Computed values

DFT (r2SCAN) run on AlZnMg in No. 63 finished: heat of formation = 0.0 eV/atom
PBEsol+DMFT run on Cu5TiSb in No. 123 finished: largest screened d-shell local moment in the paramagnetic phase = 0.469 μ_B, largest instantaneous d-shell magnetic moment = 1.721 μ_B, quasiparticle mass enhancement = 1.218
DFT (r2SCAN) run on NiPtB2 in No. 31 finished: heat of formation = -0.1 eV/atom
DD-RSH-CAM run on PZO (PbZrO3) in No. 11, at a pressure of 8 GPa finished: theoretical Eg^dir = 4.495 eV
DFT (r2SCAN) run on Zr2WTa3 in R-3m finished: volume = 20 Å^3/atom
PET-OMat-S (machine-learned potential) run on magnesium boron nitride (Mg3BN3) in No. 123, +2.4% [110] uniaxial strain, lateral dimensions fixed finished: E_strained − E_unstrained = 3.100 meV/atom, uniaxial stress σ (positive in tension) = 3.679 GPa
B3PW91 run on ordered In0.75Ga0.25P0.5Sb0.5 in No. 8 finished: theoretical Eg = 0.6 eV
MACE-MPA-0 (machine-learned potential) run on Cr4TaTi in No. 216 finished: Voigt–Reuss–Hill shear modulus = 60.70 GPa, isotropic Young's modulus in the Voigt–Reuss–Hill (VRH) scheme = 164.9 GPa, elastic constant C11 = 258.6 GPa, elastic constant C12 = 161.0 GPa, elastic constant C44 = 70.26 GPa, VRH Poisson's ratio = 0.358